Simulation summary

compound & experiment & functional & unit cell dimension a [angstrom] \\
\hline
zinc-blende BP & a = 4.538 Å (sphalerite, 298 K, low-temperature form) & DFT-PBEsol & 4.521 \\